DFT results

Task: estimate the r2SCAN + T-matrix and Boltzmann transport result for Gd substituting for Si (Gd_Si) in 4H-SiC (1×10²⁰ cm⁻³ defects of charge -1 on quasi-cubic Si sites of the 4H lattice, mean over crystal directions, ignoring scattering by free carriers) (remark: this method missed its lab check on dopants that give free carriers; the defect's scattering is probably a little low).
Answer: lattice thermal conductivity at room temperature with defect scattering from force-constant changes only 193 W/(m·K)

Task: estimate the rev-vdW-DF2 result for (CH3)2NNH2(ads) → CH3N(CH2)NH2(ads) + H(ads) on the W(110) surface (remark: not checked against measurements).
Answer: ΔE of reaction with adsorbates at infinite separation -0.87 eV

Task: estimate the HSE06 on r2SCAN geometries result for a Ga atom (bonded to 4 O at 1.79 to 1.92 Å) in amorphous 2:2:1 indium-gallium-zinc oxide (undefected host, quenched structure no. 2) (remark: such values missed their lab check; a learned potential made the glass).
Answer: gallium-71 quadrupolar coupling C_Q -23.2 MHz

Q: What does ωB97X-D3(BJ) give for the reactant complex of the gas-phase ligand exchange Pt(MeCp)(CH3)3 + BCl3 → Pt(MeCp)(CH3)2Cl + BCl2CH3 (singlet spin state)?
A: The B–C distance (bond formed in the reaction) is 4.15 angstrom and the MBO(B–C) for the bond formed during the reaction is 0.00.

Task: estimate the ωB97X-D3(BJ) result for the gas-phase reaction MoOCl4 + C6H5OH → MoO(OC6H5)Cl3 + HCl (second reactant: a molecular model of a phenolic hydroxyl; surface modeled: an oxidised carbon mask, or a resist).
Answer: newly formed H–Cl bond distance in product 2 1.28 angstrom and MBO of the newly formed H–Cl bond in product 2 0.99

Q: What does optB88-vdW//rev-vdW-DF2 give for the reaction MoO2Cl2* + SiH3* → MoO2Cl* + SiH3Cl* on the Si-terminated Mo3Si(110) surface (remark: this method puts whole depositions too far uphill)?
A: The ΔE of reaction with adsorbates at infinite separation is -0.24 eV.

Q: What does ωB97M-V/SMD//B3LYP-D4 with 12 explicit outer waters give for the reaction [Au(H2O)2]⁺ + C5H7O2⁻ ⇌ [Au(C5H7O2)(H2O)] + H2O in water (ligand, in any protonation state: acetylacetonate) (remark: this method missed its lab check; the method's mean absolute error on like measurements is 1.8 log units)?
A: The log K for binding at 25 °C is 12.8 and the standard Gibbs free energy of reaction at 25 °C is -73.2 kJ mol⁻¹.

Task: estimate the PBE0-D3(BJ)//ωB97X-D3(BJ) result for the gas-phase dissociation GaH(NMe2) → Ga(NMe2) + H (remark: not checked against measurements).
Answer: bond cleavage energy at 0 K 1.30 eV

Task: estimate the r2SCAN-D4//ωB97X-D3(BJ) result for the gas-phase ion-pair formation e⁻ + SiCl(NMe2)2 → Si(NMe2)2⁺ + Cl⁻ + e⁻ (remark: not checked against measurements).
Answer: 0 K thermochemical threshold energy 6.83 eV

Task: estimate the transition-state theory on optB88-vdW//r2SCAN+rVV10 result for the reaction O-[C6H11]* + MoO2Cl2 → O-MoOCl2(O[C6H11])* at a full inhibitor layer of 3-hexyne (bound by hexyne + H* → C6H11*; 2.7 per nm²), less one molecule per cell, on non-crystalline TiO2 with 4.1 surface OH groups per square nanometer (1.46 nm² periodic slab, gas held at 10 Pa) (remark: not checked against measurements; one patch of a glass that a learned potential made; the product can fall back, so it assumes a further step that takes 1 s; with estimated vibrations).
Answer: log10 of the net turnover frequency in s⁻¹ at 250 °C, neglecting competing reactions -6.7, log10 of the net turnover frequency in s⁻¹ at 400 °C, neglecting competing reactions -5.5 and log10 of the net turnover frequency in s⁻¹ at 550 °C, neglecting competing reactions -6.5

Q: What does r2SCAN+rVV10 give for the reaction [C4H9S]* + MoO2Cl2 → Cl* + [C4H9S]MoO2Cl* at a full inhibitor layer of butanethiol (bound by BuSH → C4H9S* + ½ H2; 5.7 per nm²) on bare Ru(0001) (1.57 nm² cell) (remark: not checked against measurements)?
A: The ΔE_rxn (separated reactants → adsorbed products) is -1.22 eV.

Q: What does r2SCAN with HSE06 band edges give for interstitial Mo in GaAl7N8 [Cm] (an ordered alloy) (remark: a lower state may be missing; an unsure finite-size correction; such peaks were too low in GaN)?
A: The PL band maximum ħω_max for radiative capture of a VBM hole in charge state +1 is 2.12 eV.

Q: What does optB88-vdW//rev-vdW-DF2 give for the reaction Al(N(CH3)2)(acac)* → Al(N(CH3)2)* + acac* on Al-terminated θ-CuAl2(001) (acac: acetylacetonate) (remark: this method puts whole depositions too far uphill; the surface itself rearranges)?
A: The ΔE of reaction with adsorbates at infinite separation is 0.36 eV.

Q: What does PBE0-D3(BJ)//ωB97X-D3(BJ) give for the splitting of a free InF(OH) molecule into neutral In(OH) and F fragments (remark: not checked against measurements)?
A: The bond cleavage energy at 0 K is 2.83 eV.

Task: estimate the ωB97M-V//ωB97X-D3(BJ) result for the gas-phase dissociative electron attachment e⁻ + Zn(allyl)2 → Zn(allyl)⁻ + allyl (remark: not checked against measurements).
Answer: 0 K thermochemical threshold energy 1.17 eV

Task: estimate the BEEF-vdW on rev-vdW-DF2 geometries result for an ordered monolayer of the thiol C4H10S (R-SH → RS* + ½ H2, R = butyl) on bare Ni(111) (remark: this kind of calculation missed its lab check).
Answer: packing density with the lowest energy per molecule among 3.85, 4.81 and 5.5 4.81 molecules/nm²

Q: What does HSE06 hybrid DFT give for Re on Ta's site in B-Ta2O5 [C2/c]?
A: The q_max (stable charge states) is 2 e.

Task: estimate the PBE0-D3(BJ) on r2SCAN+rVV10 geometries result for the reaction Si-N + H2 → Si-H + H-N of one molecule with one Si-N bond in Si2N2O with an amorphous structure (for one typical Si–N bond of length 1.69 Å, Si bound to 1 O and 3 N, departing N bound to 3 Si, Si–N–Si angles of 90° and 156° to this bond) (remark: a learned potential made the glass).
Answer: computed Eg(Γ) before the molecule arrives 4.96 eV and computed zone-centre energy gap of the cell before the neighbouring molecule reacts 5.01 eV

Q: What does ωB97M-V//ωB97X-D3(BJ) give for the ionizing collision of an electron with a free FeF2(CO)3 molecule producing FeF(CO)3 + F⁺ + 2e (remark: not checked against measurements; far from the other functionals; a ground state's spin is unsure)?
A: The 0 K thermochemical threshold energy is 21.66 eV.

Task: estimate the transition-state theory on HSE06-D3(BJ)//r2SCAN+rVV10 (no better than guessing on published processes) result for the initial uptake of SiH4 with no inhibitor on bare Si(100), with buckled dimers (p(2×2)) versus amorphous Si3N4 with 4.3 NH2 and 4.3 NH per nm² (precursor at 10 Pa) (remark: r2SCAN+rVV10 missed its lab check on sticking probabilities; first steps on ideal surfaces, not a film's selectivity; one patch of a glass that a learned potential made; the slab has a lower form; this approach missed its lab check on selectivity; uptake on Si3N4 may be too low).
Answer: Δlog₁₀(uptake rate) at 400 °C (bare Si minus Si3N4) 10.3, Δlog₁₀(uptake rate) at 500 °C (bare Si minus Si3N4) 9.1 and Δlog₁₀(uptake rate) at 600 °C (bare Si minus Si3N4) 7.3

Q: What does PBE0-D3(BJ)//ωB97X-D3(BJ) give for the gas-phase dissociative ionization e⁻ + Se(vinyl)Cl → SeCl⁺ + C2H3 + 2 e⁻ (remark: not checked against measurements)?
A: The 0 K thermochemical threshold energy is 12.30 eV.

Task: estimate the rev-vdW-DF2 result for NH(ads) on Cu(111) (lateral cell area: 0.9 nm²) (remark: the surface itself rearranges; at best metastable in rev-vdW-DF2; may be far too high, as forms that rebuild the surface were set aside).
Answer: surface work function at 10.0 adsorbates/nm² 3.72 eV, Δq_Bader per adsorbate (mean, negative for electron gain) at 10.0 nm⁻² -0.75 e, surface work function at 11.1 adsorbates/nm² 3.92 eV and Δq_Bader per adsorbate (mean, negative for electron gain) at 11.1 nm⁻² -0.70 e

Task: estimate the scalar-relativistic r2SCAN result for the isolated neutral Ne–La diatomic system (lowest-energy state found, ratio of the interatomic potential to the unscreened nuclear repulsion) (remark: not checked against measurements).
Answer: screening function at an interatomic distance of 0.2 Å 0.241, screening function at an interatomic distance of 0.25 Å 0.185, screening function at an interatomic distance of 0.3 Å 0.148, screening function at an interatomic distance of 0.35 Å 0.119, screening function at an interatomic distance of 0.4 Å 0.0961 and screening function at an interatomic distance of 0.45 Å 0.0779

Task: estimate the HSE06 on r2SCAN geometries result for an In atom (neighbours O at 2.11, 2.18, 2.19, 2.19, 2.28 and 2.52 Å; nearest metal Zn at 3.03 Å; 4.16 Å from the defect) at interstitial H (charge 0; as H on metal; nearest metals Zn at 1.7 Å, In at 2.2 Å, Zn at 2.6 Å, Ga at 3.0 Å and Ga at 3.2 Å) in amorphous 5:1:3 indium-gallium-zinc oxide (remark: a learned potential made the glass; the structure isn't a minimum in HSE06; this method's Ga and In couplings were 30 to 70% too small in two measured radicals; the isotropic part lacks core polarization; this form is never the stable one in HSE06).
Answer: a_iso(¹¹⁵In) -26.6 MHz, weakest principal hyperfine coupling to the indium-115 nucleus -23.2 MHz, principal value of A(¹¹⁵In) with the second-largest magnitude -28.0 MHz and principal value of A(¹¹⁵In) with the largest magnitude -28.5 MHz

Task: estimate the r2SCAN meta-GGA result for an O atom (bonded to 2 In and 2 Zn; 2.68 Å from the defect) at an O vacancy (charge 0; the missing O was bonded to 2 In, 1 Ga and 1 Zn; nearest metals Zn at 1.4 Å, In at 2.3 Å, In at 2.4 Å, Ga at 2.4 Å and Zn at 3.5 Å) in amorphous 2:1:1 indium-gallium-zinc oxide (remark: such values missed their lab check; a learned potential made the glass; it may ionize in a larger cell).
Answer: ¹⁷O C_Q 2.00 MHz and electric field gradient asymmetry parameter 0.13

Q: What does ωB97M(2)//PBE0-D3(BJ) give for the gas-phase reaction SiH3(NHMe) → SiH2 + MeNH2 (remark: not checked against measurements)?
A: The ΔH^‡(298 K), single step is 292.8 kJ mol⁻¹.

Q: What does rev-vdW-DF2 give for the band of the scissor of SH2 bonded to Zn (4 modes per cell) on (110) face of zinc-blende ZnS covered with one H2S per outermost zinc atom, with one in three molecules dissociated into SH and H (A_cell = 1.2 nm²)?
A: The ω_harm (intensity-weighted mean) is 1129 1/cm.

Task: estimate the HSE06-D3//r2SCAN+rVV10 result for Si(OEt)4 adsorbed on Si(110), with one H on each top Si atom (not dissociated, surface concentration 0.80E14 cm-2) (remark: not checked against measurements).
Answer: adsorption energy, defined as E(adsorbate/surface) − E(surface) − E(free adsorbate) -0.71 eV

Task: estimate the r2SCAN+rVV10//PBE0-D3(BJ) result for the gas-phase reaction NCCHO → HCN + CO (remark: the same calculation in ωB97M-V missed its lab check on main-group barriers).
Answer: ΔH‡_298 (single step) 258.1 kJ mol⁻¹

Task: estimate the a collision-limit estimate on ωB97M(2)//PBE0-D3(BJ) result for the gas-phase reaction Hf(NCO)4 → Hf(NCO)3 + NCO (remark: not checked against measurements).
Answer: upper-bound log10 k(p→∞) at 200 °C, with k in s⁻¹ -39.2, upper-bound log10 k(p→∞) at 300 °C, with k in s⁻¹ -29.0 and upper-bound log10 k(p→∞) at 400 °C, with k in s⁻¹ -21.8

Q: What does r2SCAN meta-GGA give for a Zn atom (bonded to 4 O; 3.95 Å from the defect) at an O vacancy (charge 0; the missing O was bonded to 2 In, 1 Ga and 1 Zn; nearest metals Ga at 1.5 Å, Zn at 1.8 Å, In at 2.0 Å, In at 2.5 Å and Zn at 3.3 Å) in amorphous InGaZnO4 generated with a cooling rate of 3 K/ps (remark: such values missed their lab check; a learned potential made the glass)?
A: The ⁶⁷Zn quadrupole coupling constant (C_Q) is -16.7 MHz and the electric field gradient asymmetry parameter is 0.24.

Q: What does r2SCAN on r2SCAN+rVV10 geometries give for a substrate-free HfO2 film with a thickness of 8 cation layers, cut parallel to the (011) plane of the polar Pca21 crystal (polar along c, F⁻ addition (positive face) paired with O-to-F exchange (negative face), 1 of each per cell, in-plane area 37 Å²) (remark: not checked against measurements; rough, as the bare film leaves this phase)?
A: The ΔE per added surface charge pair vs. the bare slab (HF consumed, H2O released, ΔE < 0 is favorable) is -2.245 eV.